First-principles data

We ran DFT-LDA on WAs2O7 (P2_1/c, monoclinic) and found that its mean atomic volume is 13.6 Å3/atom.